Computed values

When PdNiBi2 in P-3m1, trigonal is calculated with MACE-MPA-0 (machine-learned potential), the bulk modulus is 80 GPa. We ran revPBE on Ti substituting for Mo in Ta2W2Mo in R3m (1 in 7) (remark: doubtful: it includes the strain energy of another functional's geometry) and found that its substitution energy is 0.40 eV. When a neutral Ge-on-C antisite in Ge2CO2 in I-4m2 (25-atom cell) is calculated with HSE06@PBE, the calculated widest gap near the Fermi level is 1.415 eV and the calculated gap between filled and empty levels is 1.415 eV. We ran PBE on the (11-20) surface of Pb3SSeTe in P3m1 (8.9 Å film) and found that its surface energy is 0.23 J/m².